First-principles data

LaRhSi3 in I4mm, (100) surface, 8.5 Å film
functional: PBE
work function: 4.03 eV

scheelite-type AgReO$_4$, (001) surface, 11.6 Å thick film
functional: PW91
electron affinity: 4.97 eV

AgRu in P$\bar{6}$m2
functional: PBE
mean density of states in a window of roughly ±0.2 eV centred on E$_F$: 1.472 states/eV per atom
Fermi velocity averaged over the Fermi surface: 3.265 10⁵ m/s

CoAl2 in P-3m1, (11-20) surface, 5.5 Å film
functional: PBEsol
E$_{surf}$: 1.79 J/m²